1. clean (110) facet of W, reaction CoCp2 → C10H9Co* + H* (by C-H scission; CoCp2 = bis(cyclopentadienyl)cobalt), lateral cell area: 1.13 nm²: rev-vdW-DF2//r2SCAN+rVV10 (remark: r2SCAN+rVV10 missed its lab check on barriers; the adsorbed molecule has a nearly broken bond) activation barrier from the adsorbed state 0.52 eV
2. Si(100)-(2×1), with one OH and one H on each dimer, and every OH on the same side of the row, reaction O-H* + SiH3(NiPr2) → O-SiH3* + HNiPr2 (first ligand exchange), 1.18 nm² cell: HSE06-D3(BJ)//r2SCAN+rVV10 with a ωB97M-V cluster correction (remark: r2SCAN+rVV10 missed its lab check on barriers) activation energy from the adsorbed state 0.37 eV, barrier height measured from the separated reactants -0.34 eV, reverse barrier from the adsorbed products 0.87 eV, overall ΔE‡ including the desorption step (greatest rise from any state to any that follows it) 0.40 eV
3. bare IrO2(110), etch step CHF3(g) → CHF (on 1 O) + 2 F (each on 1 Ir) (CHF3 breaking its C-F bond), 1.20 nm² cell: rev-vdW-DF2//r2SCAN+rVV10 (remark: not checked against measurements; a lower path may exist; a structure isn't fully relaxed) activation energy from the adsorbed state 1.16 eV, ETS − E_separated reactants 0.56 eV, Ea,overall (largest rise from any state to a later one) 1.16 eV
4. H-terminated Si0.5Ge0.5(100)-(2×1) with one H per dimer atom, etch step (*Ge)(*GeH)(*Si)Si(OH) + H2O(g) → (*Ge)(*Si)Si(OH)2 + *GeH2 (H2O breaking the Si-Ge dimer bond), Si site with initial bond lengths Si–O 1.66 Å, Si–Si 2.36 Å, Si–Ge 2.40 and 2.46 Å, cleavage of the 2.46 Å bond, 1.22 nm² surface cell: RPBE//r2SCAN+rVV10 (remark: r2SCAN+rVV10 missed its lab check on barriers; one random arrangement of the alloy) activation energy from the adsorbed state 1.44 eV, energy of the transition state with respect to the infinitely separated reactants 1.26 eV, backward barrier 1.63 eV
5. clean (110) facet of Mo, reaction triazole → C2H2N3* + H* (by C-H scission; triazole = 1,2,4-triazole), lateral cell area: 1.12 nm²: r2SCAN+rVV10 (remark: this method missed its lab check on barriers) activation barrier from the adsorbed state 0.91 eV, energy of the transition state with respect to the separated reactants -1.48 eV
6. amorphous Si40O40N18C10H14 cell representing SiOCN with 11 at.% H, reaction Si-O + H2 → Si-H + H-O of one molecule with one Si-O bond, at the bond with the most stable TS found: r2SCAN+rVV10 (remark: barely checked against measurements; the glass is a bond-switching model; probably about 0.2 eV too low, to judge by coupled cluster on molecules) barrier to reaction from the molecule's energetically most favourable state beside the bond 1.83 eV
7. sp²-bonded amorphous phase of BN, reaction B-N + H2 → B-H + H-N of one molecule with one B-N bond, at the bond with the most stable TS found: rev-vdW-DF2 on r2SCAN+rVV10 geometries (remark: barely checked against measurements; the glass is a bond-switching model; probably about 0.2 eV too low, to judge by coupled cluster on molecules; the H passes by way of another atom) barrier to reaction from the molecule's energetically most favourable state beside the bond 0.37 eV
8. amorphous HfO2 with 6.7 OH/nm², reaction O-H* + Hf(NEtMe)4 → O-Hf(NEtMe)3* + HNEtMe (Hf(NEtMe)4 = tetrakis(ethylmethylamido)hafnium) at a full inhibitor layer of acetylacetone (enol) (bound by Hacac + OH* → C5H7O2* + H2O; 3.3 per nm²), lateral cell area: 1.19 nm²: r2SCAN+rVV10 (remark: not checked against measurements; a surface atom is drawn up, over an unknown barrier; an unconfirmed saddle; crowded by its periodic images; one patch of a glass that a learned potential made) activation barrier from the adsorbed state 1.98 eV